compound; symmetry; system; theory; remark; result
MgLa12In3; P4/mmm; substitutional Hf impurity at the La site (Hf_La) (site 2 of 5), 4.17% Hf-doped; r2SCAN; doubtful: the cells may differ in a second way, such as a distortion that only some of them made, so their differences needn't come from the stated change; density of states within about 0.4 eV of the Fermi level 1.154 states/eV per atom
Y3ZrRh4; P4/mmm; substitutional Hf impurity at the Y site (Hf_Y) (14-fold site), 1/12 substitution; r2SCAN; -; density of states within about 0.4 eV of the Fermi level 0.588 states/eV per atom
Pt3Al; I4/mcm; W substituting for Al, 1 in 8; SOGGA11; -; density of states within about 0.4 eV of the Fermi level 0.481 states/eV per atom
Ca3AuSn3Ge2; P31m; -; PBEsol; -; density of states within about 0.4 eV of the Fermi level 0.403 states/eV per atom
Nb7Mo; I4/mmm; Re substituting for Mo, 1 in 4; r2SCAN; -; density of states within about 0.4 eV of the Fermi level 1.195 states/eV per atom
MnB; Cmcm; -; TASK; -; "density of states within about 0.4 eV of the Fermi level 0.351 states/eV per atom; spin polarisation near the Fermi level -0.67 %; largest spin moment on one atom 2.625 μB"
Co7Pt; Fm-3m; -; PBEsol; -; "density of states within about 0.4 eV of the Fermi level 1.161 states/eV per atom; spin polarisation near the Fermi level -60.50 %; shear modulus (Hill average) 112.4 GPa; Young's modulus (Hill average) 290.3 GPa; elastic constant C11 320.3 GPa; elastic constant C12 188.2 GPa"
Ti5Al; Cmmm; -; OFR2; -; density of states within about 0.4 eV of the Fermi level 1.258 states/eV per atom
Mg3Pt12Bi; P4/mmm; -; HSE06; -; density of states within about 0.4 eV of the Fermi level 0.529 states/eV per atom
Co2AgAl2; R3m; substitutional Ga impurity at the Al site (Ga_Al) (next to 3 Ag, 6 Al and 3 Co), 1/14 substitution; PBEsol; -; "density of states within about 0.4 eV of the Fermi level 0.856 states/eV per atom; spin polarisation near the Fermi level -38.17 %; net spin moment of the cell 10.84 μB; largest spin moment on one atom 1.109 μB"
Sr3Si5; P31m; neutral Si vacancy (V_Si) (3-fold site), 48 atoms/cell; HSE06; -; density of states within about 0.4 eV of the Fermi level 0.273 states/eV per atom
quadruple perovskite SrFe4Cu3O12; Im-3; substitutional Mn impurity at the Cu site (Mn_Cu), 1/6 substitution; PBEsol; -; "density of states within about 0.4 eV of the Fermi level 0.565 states/eV per atom; spin polarisation near the Fermi level -22.92 %; net spin moment of the cell 20.29 μB"
RuIr2Co; I-4m2; neutral Co vacancy (V_Co), 32 atoms/cell; HSE06; -; density of states within about 0.4 eV of the Fermi level 0.824 states/eV per atom
Nb5Ge2Sb; I4/mcm; neutral Nb vacancy (V_Nb) (4-fold site), 32 atoms/cell; HSE06; -; density of states within about 0.4 eV of the Fermi level 0.393 states/eV per atom
Si8C7Ge; Pmm2; substitutional N impurity at the C site (N_C) (site 2 of 5), 1/14 substitution; r2SCAN; -; density of states within about 0.4 eV of the Fermi level 0.097 states/eV per atom
RuRh5Al6; Immm; substitutional Sn impurity at the Al site (Sn_Al) (next to 6 Rh and 2 Ru), 1/12 substitution; vdW-DF3-opt1; doubtful; density of states within about 0.4 eV of the Fermi level 0.289 states/eV per atom
Al5AsTe4; Immm; -; r2SCAN; -; "density of states within about 0.4 eV of the Fermi level 0.327 states/eV per atom; shear modulus (Hill average) 33.47 GPa; Young's modulus (Hill average) 84.85 GPa; highest zone-centre vibration of the computed cell 255.1 cm⁻¹; Poisson's ratio (Hill average) 0.268; longitudinal speed of sound in a polycrystal 4.553 km/s"
Sc3FeC3; Cmcm; neutral Fe vacancy, 28-atom cell; HISS; -; "density of states within about 0.4 eV of the Fermi level 0.188 states/eV per atom; spin polarisation near the Fermi level 91.73 %; net spin moment of the cell 4 μB; largest spin moment on one atom 2.002 μB"
InLaGa; P-62m; -; r2SCAN; -; density of states within about 0.4 eV of the Fermi level 0.525 states/eV per atom
FePt3Ni2; P-1; -; HSE06; -; "density of states within about 0.4 eV of the Fermi level 0.353 states/eV per atom; spin polarisation near the Fermi level -30.47 %; largest spin moment on one atom 3.630 μB"
Ta3V2C5; R-3m; neutral C vacancy (Vac_C) (next to 6 V), 40 atoms/cell; PBEsol; -; density of states within about 0.4 eV of the Fermi level 0.427 states/eV per atom
Al4Hf2ZrC6; R3m; Pb substituting for Al (site 3 of 4), 1 in 16; r2SCAN; -; density of states within about 0.4 eV of the Fermi level 0.109 states/eV per atom
Co3AuSb12; R-3; neutral Co-on-Sb antisite (next to 1 Au, 1 Co and 2 Sb), 32-atom cell; r2SCAN; -; "density of states within about 0.4 eV of the Fermi level 0.301 states/eV per atom; spin polarisation near the Fermi level 9.75 %; net spin moment of the cell 3.228 μB; largest spin moment on one atom 2.121 μB"
Ti10Ga6N; P-31m; Sn substituting for Ti (site 1 of 3), 1 in 20; optB88-vdW; -; density of states within about 0.4 eV of the Fermi level 0.917 states/eV per atom
C15 TiCo2; Fd-3m; substitutional Ag impurity at the Ti site (Ag_Ti), 1/16 substitution; PBEsol; -; density of states within about 0.4 eV of the Fermi level 1.383 states/eV per atom
SnSi5CGe5; Cm; neutral Si vacancy (site 4 of 5), 36-atom cell; PBEsol; doubtful: it relaxed to a cell whose proportions differ from the given one's by over 8%; density of states within about 0.4 eV of the Fermi level 0.224 states/eV per atom
BaAu2GaSi; P4/nmm; neutral Si vacancy (V_Si), 30 atoms/cell; OFR2; -; density of states within about 0.4 eV of the Fermi level 0.445 states/eV per atom
Au7Ag2; P-31m; -; PBEsol; -; density of states within about 0.4 eV of the Fermi level 0.270 states/eV per atom
Pd4Au3Al; I4/mmm; neutral Pd vacancy (V_Pd), 32 atoms/cell; PBEsol; -; density of states within about 0.4 eV of the Fermi level 0.350 states/eV per atom
Co4NiCu; R3; -; BLYP; -; "density of states within about 0.4 eV of the Fermi level 1.096 states/eV per atom; spin polarisation near the Fermi level -67.40 %; largest spin moment on one atom 1.625 μB"
Sc4Ru2NiGa; R-3m; substitutional Al impurity at the Ga site (Al_Ga), 1/4 substitution; r2SCAN+SOC; -; density of states within about 0.4 eV of the Fermi level 0.495 states/eV per atom
Hf5NbN6; P-6m2; O substituting for N (site 3 of 3), 1 in 24; r2SCAN; -; density of states within about 0.4 eV of the Fermi level 0.260 states/eV per atom